| compound | symmetry | theory | remark | result |
|---|---|---|---|---|
| Li4MgCdCo2N4 | Pm | DFT (r2SCAN) | not the ground state | volumetric mass density 4.542 g cm⁻³; mean distance to the closest neighbouring atom 2.057 Å; a-axis lattice constant 6.094 Å; lattice parameter b 3.506 Å; unit-cell edge length c 6.132 Å; angle β between the conventional lattice vectors a and c 109.2 ° |
| Ti2Rh2ZnCu | C2/m | DFT (r2SCAN) | - | volumetric mass density 8.168 g cm⁻³; mean distance to the closest neighbouring atom 2.555 Å; a-axis lattice constant 8.446 Å; lattice parameter b 4.183 Å; unit-cell edge length c 4.955 Å; angle β between the conventional lattice vectors a and c 90.82 ° |
| Sc2FeRuCo4C2 | I4/mmm | DFT (r2SCAN) | - | volumetric mass density 7.252 g cm⁻³; mean distance to the closest neighbouring atom 2.087 Å; a-axis lattice constant 5.427 Å; unit-cell edge length c 7.877 Å; mean interatomic distance between ruthenium and its 2 nearest neighbouring atoms 2.024 Å; mean interatomic distance between iron and its 2 nearest neighbouring atoms 1.914 Å |
| V2WGe6 | C222 | DFT (r2SCAN) | - | volumetric mass density 9.087 g cm⁻³; mean distance to the closest neighbouring atom 2.581 Å; a-axis lattice constant 4.810 Å; lattice parameter b 8.323 Å; unit-cell edge length c 6.587 Å; mean interatomic distance between germanium and its 10 nearest neighbouring atoms 2.704 Å |